Computed values

Mo3Se5S, sheet, +0.75% biaxial strain in its plane by HSE06 (remark: doubtful) → IP 6.0 eV
SnTiHf2S8, 2D sheet, in-plane uniaxial ε = +1.5%, ⊥ shortest lattice translation, other dimensions kept constant by GGA-PBE → IP 6.4 eV
MoWS2Se2, 2D sheet, both in-plane lattice constants changed by -0.8% by GGA-PBEsol → IP 5.5 eV
BiSbSeTe2, sheet, +1% biaxial strain in its plane by GGA-PBE → IP 5.3 eV
ScAlO3, sheet by HSE06 (remark: doubtful) → IP 9.0 eV
ordered W0.5Mo0.5Se2, 2D sheet by WC → IP 5.0 eV
Bi3SbSe2Te4, sheet, +0.75% biaxial strain in its plane by GGA-PBEsol (remark: doubtful) → IP 5.7 eV
InAgI2, 2D sheet by PBE+D3(BJ) → IP 5.6 eV